Computed values

Pb₂Pd₃Se₂ (space group R3̄m) by PBEsol -> total magnetic moment per atom 0.00 μ_B/atom
Zn3F7 (space group Cmmm) by r2SCAN+rVV10 -> total magnetic moment per atom 0.00 μ_B/atom
BeICl (space group C2/c) by rev-vdW-DF2 -> total magnetic moment per atom 0.00 μ_B/atom
BiInTe₃ (space group P2₁/m) by r2SCAN+rVV10 -> total magnetic moment per atom 0.00 μ_B/atom
In₂S₆Ta₃ (space group Amm2) by r2SCAN -> total magnetic moment per atom 0.00 μ_B/atom
AsORh (space group P2₁2₁2₁) by PBE -> total magnetic moment per atom 0.00 μ_B/atom
ScMoC2 (space group R3m) by r2SCAN -> total magnetic moment per atom 0.00 μ_B/atom
AsSeZr (space group P4/nmm) by r2SCAN -> total magnetic moment per atom 0.00 μ_B/atom
HN₃Sc₄ (space group Pm3̄m) by r2SCAN -> total magnetic moment per atom 0.00 μ_B/atom
InNaS₄Ta₂ (space group R3̄m) by r2SCAN+rVV10 -> total magnetic moment per atom 0.00 μ_B/atom
La₄O₆Te₃Y₂ (space group I4/mmm) by r2SCAN -> total magnetic moment per atom 0.00 μ_B/atom
ordered SrSe₀.₇₅S₀.₂₅ (space group R3̄m) by r2SCAN+rVV10 -> total magnetic moment per atom 0.00 μ_B/atom
Cu₂GeRb₂S₄ (space group C222) by rev-vdW-DF2 -> total magnetic moment per atom 0.00 μ_B/atom
F₃Sc (space group Pnma) by PBEsol -> total magnetic moment per atom 0.00 μ_B/atom
SnI3F (space group R3m) by r2SCAN+rVV10 -> total magnetic moment per atom 0.00 μ_B/atom
Pt₃Te₂ (space group R3̄m) by vdW-DF-cx -> total magnetic moment per atom 0.00 μ_B/atom
K₂Mo₃O₁₀ (space group C2/c) by r2SCAN+rVV10 -> total magnetic moment per atom 0.00 μ_B/atom
AsBeNa (space group P6₃/mmc) by r2SCAN -> total magnetic moment per atom 0.00 μ_B/atom
Ca3Pd (space group Pnma) by r2SCAN -> total magnetic moment per atom 0.00 μ_B/atom
ilmenite CdO₃Sn (space group R3̄) by r2SCAN -> total magnetic moment per atom 0.00 μ_B/atom
CaThSe2 (space group R3m) by r2SCAN -> total magnetic moment per atom 0.00 μ_B/atom
Y3Rh3Ga8 (space group Immm) by r2SCAN -> total magnetic moment per atom 0.00 μ_B/atom
AgAuS (space group Fddd) by r2SCAN -> total magnetic moment per atom 0.00 μ_B/atom
B₄IrRe (space group Pmm2) by r2SCAN+rVV10 -> total magnetic moment per atom 0.00 μ_B/atom